TASK on r2SCAN geometries predicts that InAlP2 (P-4m2) with C on 12.5% of the In sites (1.4×10²¹ cm⁻³) (ordered alloy, periodic array of neutral dopants, at the undoped r2SCAN lattice, site symmetry m, no spin-orbit coupling) (remark: not checked against measurements; another form is close in energy, and other methods may prefer it; the valence band edge is ill-defined) has a calculated ε̄_p(min) − E$_{V}$ of the in-gap C p level, minority spin of 1.76 eV, a calculated minimum energy of the minority-spin C p impurity band in the band gap, measured from the valence-band edge of 1.56 eV, a calculated highest energy of the minority-spin C p-like gap state above the top of the valence band of 1.87 eV, a filling of the minority-spin C p level in the gap of 0.0 % and a C projection of the minority-spin C p-like in-gap band of 37 %.